First-principles data

Calculations on BaRhB (P4/nmm, no. 129) with r2SCAN yield a lattice constant a of 3.915 Å and a lattice constant c of 9.819 Å.
With HSE06, we obtain for the V(Nb)⁰ defect (site 2 of 3) in TiNb₅Mo₆ (Immm, no. 71) (pure-element reservoirs, 24-atom supercell) (remark: doubtful: it includes the strain energy of another functional's geometry) a formation energy of 4.9 eV.
Calculations on the Fe(Al) defect (site 5 of 7) in WAl₄ (P1, no. 1) (on 1 of 24 sublattice sites) with vdW-DF-C09 yield a density of states within about 0.4 eV of the Fermi level of 0.385 states/eV per atom, a spin polarisation near the Fermi level of -4.26 %, a net spin moment of the cell of 2.827 μB and a largest spin moment on one atom of 2.349 μB.
With PBEsol, we obtain for the V(In)⁰ defect (site 2 of 6) in In₆AlPSb₆ (P1, no. 1) (pure-element reservoirs, 28-atom supercell) (remark: doubtful) a formation energy of 2.5 eV.
Calculations on ordered W₀.₅Mo₀.₅SSe (Pmc2₁, no. 26) with LDA (remark: doubtful: it includes the strain energy of another functional's geometry) yield a formation energy of -0.9 eV per atom.
With SevenNet-0 (machine-learned potential), we obtain for CeZn2Al2 (I4/mmm) a volume of 19 Å³ per atom.
With HSE06, we obtain for the C(B) defect in La₃Rh₉B₂Ge (P-3m1, no. 164) (x_C = 25%) a density of states within about 0.4 eV of the Fermi level of 0.374 states/eV per atom.
With CAM-B3LYP, we obtain for C substituting for N (next to 3 Al and 1 Sc) in ScGaAlN3 (P63mc) (1 in 18) (remark: doubtful) a calculated widest gap near the Fermi level of 5.200 eV.
Calculations on the O(F) defect in Ag₈SF₆ (R-3, no. 148) (on 1 of 12 sublattice sites) with r2SCAN yield a substitution energy of 2.5 eV.
With HISS, we obtain for a (001) slab of Pd₄Ag (Immm, no. 71) (13.8 Å thick film) a work function of 5.2 eV.
With SevenNet-0 (machine-learned potential), we obtain for ordered ZrTe₀.₂₅Se₀.₇₅ (Pmm2, no. 25) a shear modulus (Hill average) of 46.04 GPa, a Young's modulus (Hill average) of 118.8 GPa, a highest zone-centre vibration of the computed cell of 207.4 cm⁻¹, a Poisson's ratio (Hill average) of 0.290, a longitudinal speed of sound in a polycrystal of 4.692 km/s and a transverse speed of sound in a polycrystal of 2.553 km/s.
Calculations on the Cd(Ga) defect (site 2 of 2) in Ga₄Al₃Sb₇ (R3, no. 146) (on 1 of 8 sublattice sites) with SOGGA yield a substitution energy of 0.7 eV.